ordered Sn0.5Si0.5C(11-20) surface in #186, 8.4 Å film
functional: DFT (PBE)
mean distance to the nearest neighbour: 1.922 Å
distance between the film's outermost nuclei: 7.294 Å
shortest distance between two atoms: 1.807 Å

Fe3Ni4 in #12
functional: SevenNet-0 (machine-learned potential)
formation energy: 0.0 eV/atom